Computed values

Calculations on InGaCrF6 (space group #5) with r2SCAN+U yield a formation energy of -2.57 eV atom⁻¹.

With r2SCAN meta-GGA, we obtain for La6TiGe2S14 (space group P3) a conduction-band effective mass of 1.20 m0.